First-principles data

formula & space group & system & method & result \\
\hline
Cu₅S₄Se & R3m, no. 160 & - & GGA-PBE & atomic volume 18.3 A^3/atom \\
CaCu5-type LaCo5 & P6/mmm & +1.6% biaxial strain in the (11-20) plane & PET-OMat-S (machine-learned potential) & strain-induced change in total energy 1.042 meV atom⁻¹; mean biaxial stress (tension positive) 0.969 GPa \\
BaFe₂V₂O₈ & P1, no. 1 & - & r²SCAN & maximum atom-resolved spin moment 3.660 Bohr magnetons \\
bismuth oxyselenide & I4/mmm, no. 139 & +3% uniaxial deformation along [001] & MACE-MPA-0+D3(BJ) (machine-learned potential) & strain-induced change in total energy 5.597 meV atom⁻¹; stress along the uniaxial loading direction (positive for tension) 3.162 GPa \\